Calculated properties

formula	theory	remark	result
interface between Fe(110) and bixbyite-structured Y2O3(110)	r2SCAN+rVV10	this method failed a lab check: a work of adhesion's change between two substrates	interface separation energy 1.64 J/m^2; metal–substrate work of adhesion W_a (not exceeding 2σ_metal) 1.64 J/m^2; Young–Dupré contact angle 115 degrees
RbPrSe2(10-14)/HfS2(0001) interface	r2SCAN+rVV10	-	work of separation per unit area 0.310 J/m^2; shortest nearest-neighbor distance across the interface 3.39 Å; interfacial dipole energy -0.483 eV